DFT results

- bare TiO2 anatase (101) surface, F atom (bonded to 2 Ti of the surface) of reacted NF3 (split into NO (with O from the slab, with no bond to the surface) and 3 × F (on Ti)), areal coverage of 0.86 per square nanometer: r²SCAN+rVV10 (remark: other products may be lower) shortest F–Ti_surf bond distance 1.99 Å, d_max(F–Ti_surf) 2.12 Å, vertical distance above the highest heavy atom of the adsorbate-free surface 0.0 Å